formula, case, functional, remark, Ti share of the CB edge [%], CB edge exchange splitting (minority spin minus majority spin) [eV]
"heavily titanium-doped ZnO (P63mc, 6.25% of the zinc replaced, 2.6×10²¹ dopant atoms/cm³)", "without spin-orbit coupling, periodic arrangement of neutral dopant atoms, undoped bulk r2SCAN cell dimensions", r2SCAN meta-GGA, not checked against measurements, 1.8, 0.020
β-Ga2O3 (C2/m) with Ti on 4.17% of the Ga sites (1.6×10²¹ cm⁻³), "periodic array of neutral dopants, site beside 6 O, at the undoped r2SCAN lattice, site symmetry m, no spin-orbit coupling", r2SCAN meta-GGA, "not checked against measurements; dopant states pin the Fermi level, so the carrier count is an estimate", 2.6, 0.016